Calculated properties

Task: estimate the DFT-PBEsol result for Y2RuCoZn (space group Imm2).
Answer: volume 18.4 Å³/atom